First-principles data

We ran DFT (r2SCAN) on orthorhombic Sn$_{2}$ZnMgAs$_{4}$ (space group Aem2) and found that its energy of formation is -0.31 eV per atom.
When monoclinic SnTi$_{2}$Zn$_{2}$O$_{8}$ (space group C2/m) is calculated with r2SCAN+rVV10, the energy of formation is -2.46 eV per atom.